Calculated properties

crystal; system; method; remark; mean anion travel with respect to the cation sublattice [angstrom]; mean effective charge of an anion over its switching displacement [e]
polar orthorhombic (Pca21) HfO2 with Ag on 6.25% of the cation sites and compensating vacancies on 4.69% of the O sites; stress-free, one quasi-random Hf30Ag2O61 cell, uniform polarization reversal with oxygen crossing the cation planes, through Pbcm; r²SCAN+rVV10; -; 0.712; -1.99
polar o-HfO₂ with 6.25% of the cations replaced by Na and 4.69% of the O sites left vacant as compensation; stress-free, one quasi-random Hf30Na2O61 cell, uniform polarization reversal through the tetragonal structure; r²SCAN+rVV10; the tetragonal structure is distorted; 0.412; -1.98
wurtzite AlN with Ga on 12.5% of the cation sites and La on 12.5% of the cation sites; stress-free, one quasi-random Al36Ga6La6N48 cell, uniform polarization reversal through the layered hexagonal structure; r²SCAN+rVV10; -; 1.220; -2.97
wurtzite-type AlN with magnesium substituted on 8.33% and hafnium on 8.33% of the cation sites; (0001) film at -1% biaxial strain, one quasi-random Al40Mg4Hf4N48 cell, uniform polarization reversal through the layered hexagonal structure; r²SCAN+rVV10; -; 1.178; -2.96